Simulation summary

Within HSE, the (010) surface plane of Au1 Ca1 Sr2 in Pnma (10.3 Å thick film) (remark: doubtful: it includes the strain energy of another functional's geometry) is found to have a surface formation energy of 0.4 J/m^2.
Within r²SCAN, the (010) surface plane of Cu2 Se1 Sn1 Te3 Zn1 in Cm (8.5 Å thick film) is found to have a surface formation energy of 0.5 J/m^2.
The (100) surface of SrRuP in P4/nmm (6.0 Å film) was studied in r²SCAN, where its surface formation energy equals 1.2 J/m^2.
Within WC, the (11-20) surface plane of Al3 Ni1 Pt1 in P3m1 (8.2 Å thick film) (remark: doubtful: it includes the strain energy of another functional's geometry) is found to have a surface formation energy of 1.7 J/m^2.